Calculated properties

Compound  Case  Theory  Remark  Result
gaseous Zn(NiPr2)  name: (diisopropylamido)zinc  PBE0-D3(BJ)//ωB97X-D3(BJ)  not checked against measurements  vertical IP 7.06 eV; VEA 0.95 eV; adiabatic electron affinity 1.23 eV; VDE of the anion 1.58 eV
gaseous Mo(C6H6)(CO)3  name: (benzene)tricarbonylmolybdenum  PBE0-D3(BJ)//ωB97X-D3(BJ)  not checked against measurements  vertical IP 7.57 eV; AIE 7.25 eV; adiabatic electron affinity 0.43 eV; VDE of the anion 1.08 eV
gaseous TaO(OH)  name: hydroxooxotantalum  PBE0-D3(BJ)//ωB97X-D3(BJ)  not checked against measurements  vertical IP 7.64 eV; AIE 7.51 eV; VEA 0.97 eV; adiabatic electron affinity 1.13 eV; VDE of the anion 1.41 eV
gaseous InMeCl2  name: dichloro(methyl)indium  PBE0-D3(BJ)//ωB97X-D3(BJ)  not checked against measurements  vertical IP 10.42 eV; AIE 9.77 eV; VEA 0.33 eV; adiabatic electron affinity 1.61 eV; VDE of the anion 2.59 eV
gaseous TeOBr  name: bromooxotellurium  B2GP-PLYP-D3(BJ)//ωB97X-D3(BJ)  not checked against measurements  vertical IP 8.77 eV; AIE 8.80 eV; VEA 2.01 eV
gaseous IrH2F  name: fluorodihydridoiridium  ωB97M-V//ωB97X-D3(BJ)  not checked against measurements  vertical IP 9.60 eV; AIE 9.48 eV; VEA 0.94 eV; adiabatic electron affinity 2.27 eV; VDE of the anion 2.48 eV
gaseous RuCpEt  name: (cyclopentadienyl)(ethyl)ruthenium  B2GP-PLYP-D3(BJ)//ωB97X-D3(BJ)  not checked against measurements  vertical IP 6.87 eV; AIE 6.55 eV; VEA 0.26 eV; adiabatic electron affinity 0.46 eV; VDE of the anion 0.65 eV
gaseous CCl2Br  name: bromodichloromethyl radical  B2GP-PLYP-D3(BJ)//ωB97X-D3(BJ)  not checked against measurements  vertical IP 8.32 eV; VEA 0.80 eV; adiabatic electron affinity 2.05 eV; VDE of the anion 3.13 eV
gaseous SnHEt2  name: diethylhydridotin  CCSD(T)//ωB97X-D3(BJ)  not checked against measurements  vertical IP 7.32 eV; AIE 6.55 eV; VEA 1.09 eV; adiabatic electron affinity 1.71 eV; VDE of the anion 2.09 eV
gaseous RuF3  name: ruthenium trifluoride  PBE0-D3(BJ)//ωB97X-D3(BJ)  not checked against measurements  vertical IP 10.87 eV; VEA 2.38 eV; adiabatic electron affinity 2.79 eV; VDE of the anion 3.74 eV
gaseous ZnEt(CF3)  name: ethyl(trifluoromethyl)zinc  B2GP-PLYP-D3(BJ)//ωB97X-D3(BJ)  -  vertical IP 9.92 eV
gaseous (SiH3)2O  name: disiloxane  B2GP-PLYP-D3(BJ)//ωB97X-D3(BJ)  not checked against measurements  vertical IP 11.27 eV; AIE 10.71 eV
gaseous IrMe(CO)2  name: dicarbonyl(methyl)iridium  r2SCAN-D4//ωB97X-D3(BJ)  not checked against measurements  vertical IP 8.74 eV; AIE 8.27 eV; VEA 1.41 eV; adiabatic electron affinity 1.78 eV; VDE of the anion 2.07 eV
gaseous Rh(CO)2  name: dicarbonylrhodium  CCSD(T)//ωB97X-D3(BJ)  not checked against measurements  vertical IP 8.19 eV; VEA 1.57 eV; adiabatic electron affinity 2.23 eV; VDE of the anion 2.55 eV
gaseous WSCl3  name: trichlorosulfidotungsten  B2GP-PLYP-D3(BJ)//ωB97X-D3(BJ)  not checked against measurements  vertical IP 7.69 eV; AIE 7.46 eV; VEA 2.01 eV; adiabatic electron affinity 2.31 eV; VDE of the anion 2.52 eV
gaseous Rh(C5Me5)(CO)2  name: dicarbonyl(pentamethylcyclopentadienyl)rhodium  PBE0-D3(BJ)//ωB97X-D3(BJ)  not checked against measurements  vertical IP 6.74 eV; AIE 6.56 eV; adiabatic electron affinity 0.38 eV; VDE of the anion 1.11 eV
gaseous IrH(CO)  name: carbonylhydridoiridium  CCSD(T)//ωB97X-D3(BJ)  not checked against measurements  vertical IP 8.46 eV; AIE 8.40 eV; VEA 1.07 eV; VDE of the anion 2.83 eV
gaseous Hf(SH)  name: (sulfanyl)hafnium  CCSD(T)//ωB97X-D3(BJ)  not checked against measurements; the neutral has a lower form  vertical IP 6.83 eV; AIE 6.75 eV; VEA 0.55 eV; EA_ad (rearranged anion structure) 2.94 eV
gaseous TaO2Cl  name: chlorodioxotantalum  r2SCAN-D4//ωB97X-D3(BJ)  not checked against measurements  vertical IP 10.51 eV; AIE 10.25 eV; VEA 2.64 eV; adiabatic electron affinity 2.76 eV; VDE of the anion 3.01 eV
gaseous Si(OMe)3  name: trimethoxosilicon  PBE0-D3(BJ)//ωB97X-D3(BJ)  not checked against measurements  vertical IP 7.66 eV; AIE 6.17 eV; VEA 0.41 eV; adiabatic electron affinity 1.30 eV; VDE of the anion 2.16 eV
gaseous COS  name: carbonyl sulfide  CCSD(T)//ωB97X-D3(BJ)  -  vertical IP 11.26 eV; AIE 11.13 eV
gaseous ZrCl(OMe)3  name: chlorotrimethoxozirconium  ωB97M-V//ωB97X-D3(BJ)  not checked against measurements  vertical IP 10.21 eV; AIE 9.46 eV
gaseous TiCp(NH2)2  name: diamido(cyclopentadienyl)titanium  PBE0-D3(BJ)//ωB97X-D3(BJ)  not checked against measurements  vertical IP 6.33 eV; AIE 6.23 eV; adiabatic electron affinity -0.03 eV; VDE of the anion 0.31 eV
gaseous SnMe3(SiCl3)  name: trimethyl(trichlorosilyl)tin  r2SCAN-D4//ωB97X-D3(BJ)  not checked against measurements  vertical IP 9.01 eV; AIE 8.32 eV; adiabatic electron affinity 0.69 eV; VDE of the anion 1.95 eV
gaseous CH2F2  name: difluoromethane  r2SCAN-D4//ωB97X-D3(BJ)  this method's mean absolute error is over its lab check's limit  vertical IP 12.66 eV
gaseous SnMe2(OH)  name: hydroxodimethyltin  CCSD(T)//ωB97X-D3(BJ)  not checked against measurements  vertical IP 7.55 eV; AIE 6.64 eV; VEA 1.28 eV; adiabatic electron affinity 1.93 eV; VDE of the anion 2.49 eV
gaseous RuO(OH)  name: hydroxooxoruthenium  PBE0-D3(BJ)//ωB97X-D3(BJ)  not checked against measurements; a ground state's spin is unsure  vertical IP 8.51 eV; AIE 8.41 eV; VEA 1.37 eV; adiabatic electron affinity 1.50 eV; VDE of the anion 1.59 eV
gaseous SnS  name: tin monosulfide  r2SCAN-D4//ωB97X-D3(BJ)  not checked against measurements  vertical IP 9.52 eV; AIE 9.19 eV; VEA 0.90 eV; adiabatic electron affinity 1.05 eV; VDE of the anion 1.07 eV
gaseous LaCl2I  name: dichloroiodolanthanum  ωB97M-V//ωB97X-D3(BJ)  -  vertical IP 9.65 eV
gaseous ZrCp(NMe2)3  name: (cyclopentadienyl)tris(dimethylamido)zirconium  B2GP-PLYP-D3(BJ)//ωB97X-D3(BJ)  not checked against measurements  vertical IP 7.07 eV; AIE 6.62 eV
gaseous ZnF  name: zinc monofluoride  ωB97M-V//ωB97X-D3(BJ)  not checked against measurements  vertical IP 9.48 eV; AIE 9.38 eV; VEA 1.84 eV; adiabatic electron affinity 1.97 eV; VDE of the anion 2.15 eV
gaseous MoOS  name: oxosulfidomolybdenum  CCSD(T)//ωB97X-D3(BJ)  not checked against measurements; spin-contaminated  vertical IP 8.35 eV; AIE 8.20 eV